Computed values

Q: What does DFT-r2SCAN give for a (112̄0)-oriented surface of trigonal Mg₃SSeTe in No. 156 (8.5 Å thick layer)?
A: The calculated band gap is 2.9 eV.

Task: estimate the DFT-PBE result for a (100)-oriented surface of tetragonal bismuth oxyselenide in No. 139 (5.9 Å thick layer).
Answer: calculated band gap 0.0 eV

Q: What does DFT-PBEsol give for chalcopyrite magnesium silicon phosphide?
A: The bulk modulus is 76 GPa.

Task: estimate the DFT-PBEsol result for a neutral copper monovacancy in cubic Cu₂Nb in No. 227 (cell size N_atoms = 24).
Answer: density of states within about 0.4 eV of the Fermi level 1.263 states/eV per atom

Task: estimate the DFT-PBE result for a nanosheet of Sb₄PTe₅ (near configuration).
Answer: lattice constant a 8.451 Å, height between the outermost atoms 7.472 Å and shortest distance between the two P atoms 3.974 Å

Q: What does DFT-PBEsol give for gallium replacing silicon (site 3 of 4) in monoclinic ordered TiSi₀.₈₇₅Ge₀.₁₂₅ in No. 12 (1-in-14 replacement)?
A: The lattice constant a is 8.295 Å, the lattice constant b is 7.270 Å, the lattice constant c is 8.670 Å, the mean distance from the doped site to its 12 nearest neighbours is 2.744 Å and the change in volume per atom is 0.470 %.

Task: estimate the DFT-r2SCAN result for a neutral Ti vacancy (site 1 of 2) in BaSrTi2O6 in R3m (40-atom cell, from the pure elements).
Answer: defect formation energy 16.0 eV

Q: What does SCAN give for rhombohedral BiAlSc₂O₆ in No. 146?
A: The energy of formation is -3.1 eV/atom.

Task: estimate the r²SCAN+D3(BJ)-ATM result for monoclinic ordered NbAs₀.₇₅P₀.₂₅ in No. 8.
Answer: density of states within about 0.4 eV of the Fermi level 0.241 states/eV per atom

Task: estimate the DFT-PBEsol result for a neutral F interstitial in CrGaO3 in R32 (40-atom cell, from the pure elements).
Answer: defect formation energy 0.3 eV

Q: What does PET-OMat-S (machine-learned potential) give for a neutral S vacancy in galena (PbS) in Fm-3m (32-atom cell, S-rich)?
A: The defect formation energy is 2.2 eV.

Q: What does DFT-PBEsol give for the (110) surface of Ni in Fm-3m (4.9 Å film)?
A: The net moment is 0.7 μB/atom.

Task: estimate the PBE+D3(BJ) result for Hf2ZrSe6 in P-3m1.
Answer: lattice constant a 3.723 Å and lattice constant c 18.19 Å

Q: What does SevenNet-0 (machine-learned potential) give for monoclinic InScSi₂O₇ in No. 5?
A: The shear modulus (Hill average) is 60.99 GPa and the Young's modulus (Hill average) is 161.2 GPa.

Task: estimate the DFT (LDA) result for rhombohedral TaYC₂ in No. 166.
Answer: calculated band gap 0.0 eV

Task: estimate the HSE06@PBE result for a sheet of Sn2S3Se in C2/m (2 layers).
Answer: ionization energy 6.8 eV

Task: estimate the PBE0@PBE result for a sheet of Bi2Te2S in R-3m (1 layer).
Answer: ionization energy 6.1 eV

Q: What does MACE-MPA-0 (machine-learned potential) give for Li2Ga2TaVS8 in C2/m?
A: The shear modulus (Hill average) is 18.55 GPa, the Young's modulus (Hill average) is 50.23 GPa and the highest zone-centre vibration of the computed cell is 388.8 cm⁻¹.

Q: What does DFT (LDA) give for a (110)-oriented surface of tetragonal Al₂CoRu in No. 123 (6.2 Å thick layer)?
A: The work function is 5.1 eV.

Q: What does DFT-PBEsol give for a neutral Ni-on-As antisite (site 3 of 4) in Co3Ni3P2As4 in Cm (24-atom cell)?
A: The density of states within about 0.4 eV of the Fermi level is 0.579 states/eV per atom.

Q: What does EAM (force field) give for tetragonal CuNiCo₂ in No. 139?
A: The bulk modulus is 168 GPa.

Task: estimate the DFT (LDA) result for a (100)-oriented surface of orthorhombic MoNbAs₂ in No. 44 (8.3 Å thick layer).
Answer: mean distance to the nearest neighbour 2.510 Å, distance between the film's outermost nuclei 7.108 Å and shortest distance between two atoms 2.474 Å

Q: What does DFT-PBEsol give for triclinic Zn₇S₂Se₂Te₃ in No. 1?
A: The calculated widest gap near the Fermi level is 0.923 eV and the calculated gap between filled and empty levels is 0.923 eV.

Task: estimate the DFT-PBE result for orthorhombic TiTa₂C₃ in No. 71.
Answer: volume 11 Å³/atom

Task: estimate the DFT-PBE result for ZrTiFe2H2 in Amm2.
Answer: energy of formation -0.2 eV/atom

Q: What does DFT-PBE give for monoclinic LuY₃O₆ in No. 8?
A: The mean distance from Y to its 7 nearest neighbours is 2.376 Å.

Q: What does DFT-r2SCAN give for cadmium replacing calcium in trigonal Mn₂CaPAs in No. 156 (1-in-6 replacement) (remark: doubtful: it relaxed to a cell whose proportions differ from the given one's by over 8%)?
A: The density of states within about 0.4 eV of the Fermi level is 0.369 states/eV per atom, the spin polarisation near the Fermi level is 3.60 %, the net spin moment of the cell is 55.34 μB and the largest spin moment on one atom is 4.203 μB.

Task: estimate the PET-OMat-S (machine-learned potential) result for cubic ordered CsBr₀.₇₅Cl₀.₂₅ in No. 229.
Answer: energy of formation -1.9 eV/atom

Q: What does DFT-r2SCAN give for tellurium replacing sulfur (site 1 of 5) in monoclinic Hg₂Cd₄S₅Se in No. 8 (1-in-15 replacement)?
A: The calculated widest gap near the Fermi level is 0.743 eV and the calculated gap between filled and empty levels is 0.743 eV.

Task: estimate the r²SCAN+rVV10 result for a neutral Li vacancy in Li2RhPtGa4 in R-3m (32-atom cell, from the pure elements).
Answer: defect formation energy 0.6 eV

Q: What does DFT-r2SCAN give for monoclinic ordered In₀.₈Ga₀.₂Te in No. 12?
A: The density of states within about 0.2 eV of the Fermi level is 0.423 states/eV per atom.

Q: What does CHGNet 0.3.0 (machine-learned potential) give for tetragonal ordered Mg₀.₇₅Zn₀.₂₅O in No. 123?
A: The volume is 10 Å³/atom.